At the r2SCAN level, InBN2 [P-4m2] (remark: doubtful: it includes the strain energy of another functional's geometry) shows a BN–InN mixing energy (F-43m endmembers as reference) of 639.9 meV/atom.